Simulation summary

r2SCAN+rVV10 predicts that LiYTe2 (space group P-3m1) has a magnetic moment of 0.0 μB/atom.

PBE gives Tm4Ba3O9 (space group R32) a formation energy of -3.2 eV/atom.